| Crystal | Symmetry | Case | Method | Remark | Result |
|---|---|---|---|---|---|
| NaScAg2Cl6 | R3 | Hg substituting for Ag (site 2 of 2), 1 in 8 | CAM-B3LYP | - | theoretical ε(lowest unoccupied) − ε(highest occupied) 4.026 eV; total spin moment m_s of the cell 1 μB; maximum spin magnetic moment on a single atom 0.474 μB |
| cubic Te | Pm-3m, #221 | (311)-oriented surface, 9.5 Å slab | HSE06 | doubtful: it includes the strain energy of another functional's geometry | surface formation energy 0.13 J m-2 |
| MgGeO3 | - | film with its surfaces parallel to the (110) planes, thickness ≈ 8 Å | PBEsol+D3 | - | ionization potential 6.35 eV |
| trigonal Cs2LaLuS4 | P-3m1, #164 | H_{i} (q = 0) center, 32-atom simulation cell, with respect to the elemental phases | BEEF-vdW | doubtful: it includes the strain energy of another functional's geometry | formation energy E_f 1.90 eV |
| Y2FeGa6 | - | (111) film, about 15 Å thick (on the ordered crystal's own axes), with Zn for the outermost Ga | HSE06 | doubtful | WF 3.74 eV |
| trigonal YGa3Al2 | P-3m1, #164 | (11-20)-oriented surface, 11.3 Å slab | v2-sregTM | - | density of states within about 0.2 eV of the Fermi energy 0.518 states/eV per atom |
| Th2S2SeH2 | - | Ce_{Th} center in a sheet, dopant: Ce, 12.5% | HSE06 | - | theoretical widest DOS gap near the Fermi level E_F 2.400 eV; theoretical ε(lowest unoccupied) − ε(highest occupied) 2.400 eV |
| Fe2PVO7 | - | film with its surfaces parallel to the (010) planes, approximately 8 Å in thickness, {11-20}-oriented with respect to the parent hexagonal axes | HISS | doubtful: this k-mesh is coarse for a metal | conduction band minimum below the vacuum level 3.97 eV |